Simulation summary

Sr3Au4Ge4 (space group Immm) / DFT (r2SCAN) / resistivity × MFP, worst axis: 48.2 ×10⁻¹⁶ Ω m²
Co4PdPt5 (space group P4/mmm) / DFT (r2SCAN) / resistivity × MFP, worst axis: 16.0 ×10⁻¹⁶ Ω m² / current spin polarization: 37 %
LaPtAs (space group P6_3/mmc) / DFT (r2SCAN) / resistivity × MFP, worst axis: 113 ×10⁻¹⁶ Ω m²
Y5IrS4 (space group I4/mmm) / DFT (r2SCAN) / resistivity × MFP, worst axis: 45.7 ×10⁻¹⁶ Ω m²
Ta2Mo2C3 (space group C2/m) / DFT (r2SCAN) / resistivity × MFP, worst axis: 17.3 ×10⁻¹⁶ Ω m²
WMo2 (space group P-3m1) / DFT (r2SCAN) / resistivity × MFP, worst axis: 7.55 ×10⁻¹⁶ Ω m²
Ca3AuSn3 (space group C2/m) / DFT (r2SCAN) / resistivity × MFP, worst axis: 78.6 ×10⁻¹⁶ Ω m²
TiTaP (space group Pnma) / DFT (r2SCAN) / resistivity × MFP, worst axis: 23.2 ×10⁻¹⁶ Ω m²
Ca2Pd3ZnGa4 (space group P-4m2) / DFT (r2SCAN) / resistivity × MFP, worst axis: 21.0 ×10⁻¹⁶ Ω m²
YSc5Cu6 (space group Immm) / DFT (r2SCAN) / resistivity × MFP, worst axis: 12.2 ×10⁻¹⁶ Ω m²
V2GaSn2 (space group Cmce) / DFT (r2SCAN) / resistivity × MFP, worst axis: 158 ×10⁻¹⁶ Ω m²
Co2Ni3 (space group C2/m) / DFT (r2SCAN) / resistivity × MFP, worst axis: 13.6 ×10⁻¹⁶ Ω m² / current spin polarization: 69 %